Computed values

Q: What does PET-OMat-S (machine-learned potential) give for NbIrCu$_4$ in F-43m, #216?
A: The lowest optical phonon frequency at Γ (imaginary shown as negative) is 101.2 cm^-1.

Task: estimate the PBEsol result for Zr2CoRuSi2 in C2/m.
Answer: volume 15.1 Å3/atom

Task: estimate the HSE06+D3 result for C$_7$H$_8$O$_2$Te in P-1, #2 ([010] axis strained uniaxially by -1.5%).
Answer: computed electronic band gap 2.97 eV

Task: estimate the B3LYP result for LuGe$_3$O$_6$H$_3$ in R3m, #160.
Answer: computed electronic band gap 3.65 eV